crystal; space group; case; theory; remark; result
Al3Li; Pm-3m; Al substituting for Li and paired with an Li self-interstitial, lowest such form found; PBEsol + dilute-defect thermodynamics with r2SCAN vibrations; not checked against measurements; "log10 of the equilibrium defect concentration per lattice site at 400 °C in the stoichiometric crystal -14.0; log10 of the equilibrium defect concentration per lattice site at 400 °C with 0.2 at.% excess Al -14.0; log10 of the equilibrium defect concentration per lattice site at 400 °C with 0.2 at.% excess Li -14.0"
wurtzite AlN with La on 8.33% of the cation sites, with the dopants filling adjacent basal planes in turn; -; stress-free, Al44La4N48 cell, uniform polarization reversal through the layered hexagonal structure; r2SCAN+rVV10; -; "mean anion displacement between the two polarization states, relative to the cations 1.210 Å; path-averaged effective charge of an anion -2.92 e"
reactant-complex minimum on the gas-phase potential energy surface for MoCl5 + C6H5OH → Mo(OC6H5)Cl4 + HCl; -; "doublet; second reactant: a molecular model of a phenolic hydroxyl; surface modeled: an oxidised carbon mask, or a resist"; ωB97X-D3(BJ); -; "molybdenum–chlorine distance for the bond that the reaction cleaves 2.29 Å; Mayer bond order for the molybdenum–chlorine bond that undergoes cleavage in the reaction 1.09; hydrogen–oxygen distance for the bond that the reaction cleaves 0.97 Å; Mayer bond order for the hydrogen–oxygen bond that undergoes cleavage in the reaction 0.92; molybdenum–oxygen distance for the bond that the reaction forms 2.37 Å; Mo-O Mayer bond order (bond formed by the reaction) 0.28"
non-crystalline In–Ga–Zn oxide with [In]:[Ga]:[Zn] = 2:1:2; -; O atom (bonded to 1 Ga and 3 Zn at 1.91 to 2.16 Å), defect-free, quenched sample 2; LAK on r2SCAN geometries; "such values missed their lab check; a learned potential made the glass"; ¹⁷O quadrupole coupling constant (C_Q) -1.93 MHz
interstitial F at the coincidence interface of Al3Sc(111) with two sheets of graphene; -; one solute atom per 0.87 nm², matched at 3:16 surface cells, rotated by 30°, graphene strained by 1.8% and 1.8%; rev-vdW-DF2; "the same calculation in r2SCAN missed its lab check; an idealized interface, with no sites tried inside the graphene"; Rice-Wang strengthening potency per solute atom for solute remaining on graphene after fracture (negative for an embrittler) 3.52 eV
HfSi; Pnma; Hf-Si divacancy; RPBE; the same calculation in r2SCAN missed its lab check on diffusion in compounds; "Em along b 1.70 eV; activation energy Q for diffusion ∥ b, defect formation energy plus migration barrier, stoichiometric compound at 300 °C 5.14 eV"
gaseous SbH2(SH); -; name: dihydrido(sulfanyl)antimony; B2GP-PLYP-D3(BJ)//ωB97X-D3(BJ); not checked against measurements; "vertical ionization energy 9.50 eV; first adiabatic ionization energy 8.90 eV; EA_adiab 0.45 eV; anion vertical electron detachment energy (VEDE) 1.18 eV"
atomic F adsorbed on hydroxylated α-Al2O3(0001), with 5.1 terminal OH and 5.1 bridging OH per nm²; -; coverage 0.73 per nm²; r2SCAN+rVV10; "the gap nearly closes, so it's sensitive to the cell and method; a bond of the surface opens"; "net QTAIM charge of the adsorbate -0.88 e; change in vacuum level on adsorption -0.25 eV; absolute value of the Hirshfeld magnetic moment on the adsorbate 0.00 Bohr magnetons"
low-density amorphous InGaZnO4 (4.75 g/cm³); -; "In atom (bonded to 5 O; to 6 O without the defect; 3.03 Å from the defect) at an O vacancy (charge +2; the missing O was bonded to 3 In and 1 Ga; nearest metals In at 2.4 Å, In at 2.6 Å, Ga at 2.7 Å, In at 3.0 Å and Zn at 3.6 Å)"; r²SCAN; "such values missed their lab check, which had only other elements; a learned potential made the glass; the structure isn't a minimum in HSE06; includes a lasting rearrangement of the glass"; "C_Q(¹¹⁵In) 374 MHz; electric-field-gradient (EFG) asymmetry η 0.43"
W(NtBu)2(NMe2)2 adsorbed on amorphous SiO2 with 4.1 OH per nm²; -; coverage 0.34 per nm², intact; RPBE-D3//r2SCAN+rVV10; "the same calculation in r2SCAN+rVV10 missed its lab check; one small patch, and a learned potential made the glass; the surface is metastable, as it has a lower form"; adsorbate binding energy Eb (more negative = stronger binding) -1.32 eV
adsorbate-free NiAl(110); -; etch step HF(g) → F (on 1 Al) + H (on 1 Al and 2 Ni) (HF breaking its H-F bond), 0.92 nm² cell; rev-vdW-DF2//r2SCAN+rVV10; not checked against measurements; "reactant adsorption energy before reaction (negative means binding) -0.22 eV; energy of the product relative to the separated reactants -1.35 eV"
gas-phase reaction PtCpMe3 → PtMe3 + Cp; -; -; r2SCAN-D4//PBE0-D3(BJ); not checked against measurements; enthalpy of bond dissociation at 298 K 281.7 kJ/mol